clean TiN(100), surface Ti atom (bonded to 5 N, and to Al of the adsorbate; 0.1 Å below the adsorbate-free surface's top heavy atom) beside the adsorbed product of the step AlCl3 → AlCl2* + Cl*, coverage = 0.86/nm2 by r2SCAN ΔSCF on r2SCAN+rVV10 geometries (remark: its lab check passed, but had no case like this; its calibration, in a metal, may not carry over; the product may have lower forms) → Ti 2p3/2 BE (vs. E_F, one-point calibration to experiment) 454.67 eV
bare anatase TiO2(101), surface Ti atom (bonded to 5 O, and to Cl of the adsorbate; 0.8 Å below the adsorbate-free surface's top heavy atom; one of 3 alike) beside intact adsorbed HfCl4, coverage 0.86 per nm² by PBEsol ΔSCF on r2SCAN+rVV10 geometries (remark: its lab check passed, but had no case like this; its calibration, in a metal, may not carry over; less sure, as electrons probably drifted into a level that the hole pulls down; less sure for a transition metal in a compound) → BE(Ti 2p3/2) relative to E_vac of the surface prior to adsorption (single-line experimental calibration) 462.95 eV
clean (001)-oriented C54 TiSi2 surface, surface Ti atom (bonded to 8 Si, and to O of the adsorbate; 0.1 Å above the adsorbate-free surface's top heavy atom) beside reacted SiMe3(OMe) (split into C3H9Si (on Si and Ti) and CH3O (on Ti)), coverage = 0.64/nm2 by r2SCAN ΔSCF on r2SCAN+rVV10 geometries (remark: its lab check passed, but had no case like this; the thin slab distorts; the surface is metastable, as it has a lower form; its calibration, in a metal, may not carry over; other products may be lower) → Ti 2p3/2 BE (vs. E_F, one-point calibration to experiment) 454.38 eV